First-principles data

NiCuSn4 (P4/mmm), Al substituting for Sn, 1 in 16
functional: PBEsol+DMFT
largest persistent d-electron local moment in the paramagnet: 0.050 μ_B
largest instantaneous d-shell magnetic moment: 0.961 μ_B

Hf$_2$AlGe$_4$ (P-4m2), $\mathrm{Mn_{Hf}}$, 1 out of 8
functional: PBEsol+DMFT
largest persistent d-electron local moment in the paramagnet: 2.762 μ_B
largest instantaneous d-shell magnetic moment: 3.147 μ_B

TiMn$_2$Pt$_3$(010) slab (Cmmm), thickness t = 5.9 Å
functional: PBEsol+DMFT
remark: not the ground state
largest persistent d-electron local moment in the paramagnet: 4.101 μ_B
largest instantaneous d-shell magnetic moment: 4.170 μ_B

BaRuIrAs2 (I-4m2)
functional: PBEsol+DMFT
largest persistent d-electron local moment in the paramagnet: 0.035 μ_B
largest instantaneous d-shell magnetic moment: 1.459 μ_B
quasiparticle mass enhancement: 1.044